DFT results

PBEsol predicts that trigonal Mo4CuAl3 (P3m1) has a density of states N(E) averaged over approximately EF ± 0.2 eV of 0.779 states/eV per atom.